DFT results

According to DFT (r2SCAN), monoclinic Al4Ga2N5As (Cm) has a volumetric mass density of 4.432 g/cc, a mean nearest-neighbour distance of 1.955 Å, an a of 10.85 Å, a unit cell dimension b of 3.270 Å, a cell parameter along the c axis of 9.108 Å and a conventional-cell β of 114.5 degrees.
At the DFT (r2SCAN) level, rhombohedral Ga2BaGeO6 (R3) (R3 order with 33% unlike pairs) shows a direction-averaged hole mass mh (harmonic mean) of 1.512 m₀ and a total energy with respect to the R-3 configuration with 67% unlike-atom pairs of 84.13 meV atom⁻¹.